- reaction Mo((CH3)3CN)(N(CH3)2)* → Mo((CH3)3CN)* + N(CH3)2* on Mo(321): harmonic transition-state theory on rev-vdW-DF2 (remark: this method missed its lab check on barriers) 300 °C reverse rate constant per site at unit coverages, log10(k/s⁻¹) 2.3
- amorphous multicomponent oxide with In, Ga and Zn cations in a mole ratio of 2:2:1, In atom (bonded to 5 O; 3.07 Å from the defect) at interstitial H (charge +1; as a hydroxyl; nearest metals In at 2.4 Å, In at 2.6 Å, Ga at 2.7 Å, In at 3.1 Å and In at 3.3 Å): LAK on r²SCAN geometries (remark: such values missed their lab check, which had only other elements; a learned potential made the glass; includes a lasting rearrangement of the glass) ¹¹⁵In NQCC (C_Q) -183 MHz
- MoO(HCl)NCl2 on Mo/N-terminated β-Mo2N(001): r²SCAN+rVV10//rev-vdW-DF2 (remark: the same calculation in rev-vdW-DF2 missed its lab check; some starts fell apart, so it may be short-lived) E_form (ref. Mo(s), HCl(g), NH3(g), H2O(g), H2(g)) -5.18 eV
- Si-terminated hexagonal MoSi2(10-11) with adsorbed Mo(CO)2: optB88-vdW//rev-vdW-DF2 (remark: the same calculation in rev-vdW-DF2 missed its lab check; the surface itself rearranges) ΔEf [Mo(s), CH4(g), H2O(g), H2(g) reference] 2.82 eV